formula, symmetry, system, method, remark, result
Fe4HfSi3, P4/mmm, -, GGA-PBEsol, "doubtful: the average over energy may be far from the value at the Fermi level itself, and can even change the other way", density of states within about 0.2 eV of the Fermi energy 0.354 states/eV per atom
AlInSi2Sr2Zn4, C2, -, HSE, -, density of states within about 0.2 eV of the Fermi energy 0.186 states/eV per atom
cobalt sulfarsenide, Pmn2_1, -, TPSS, -, density of states within about 0.2 eV of the Fermi energy 0.069 states/eV per atom
Ir3Mo, P6_3/mmc, +2.4% (11-20) biaxial strain, DFT-LDA, -, density of states within about 0.2 eV of the Fermi energy 0.648 states/eV per atom
NiSn2, Fm-3m, -, r²SCAN, doubtful, density of states within about 0.2 eV of the Fermi energy 0.371 states/eV per atom; mean Fermi speed 8.619 10⁵ m/s
D022 niobium trialuminide, -, "-1.5% strain along the [100] axis, no transverse cell relaxation", GGA-PBEsol, -, density of states within about 0.2 eV of the Fermi energy 0.158 states/eV per atom; mean Fermi speed 2.967 10⁵ m/s; strain energy 2.885 meV atom⁻¹; tension-positive uniaxial stress -4.004 GPa
LuNi2Si2, I4/mmm, +1% uniaxial deformation along [100], DFT-LDA, -, density of states within about 0.2 eV of the Fermi energy 0.588 states/eV per atom
nickel disilicide, Pnnm, same cell size and shape as PtSi2, TM, -, density of states within about 0.2 eV of the Fermi energy 0.397 states/eV per atom
Mg2AuAg, P4/mmm, -, WC, -, density of states within about 0.2 eV of the Fermi energy 0.283 states/eV per atom; mean Fermi speed 11.78 10⁵ m/s
C3Ta4Zr2, P31m, -, GGA-PBEsol, -, density of states within about 0.2 eV of the Fermi energy 0.761 states/eV per atom
Ta4V, R-3m, -, r2SCAN-L, -, density of states within about 0.2 eV of the Fermi energy 1.486 states/eV per atom
Sr2CdAu, Amm2, -, HSEsol, -, density of states within about 0.2 eV of the Fermi energy 0.594 states/eV per atom; mean Fermi speed 4.744 10⁵ m/s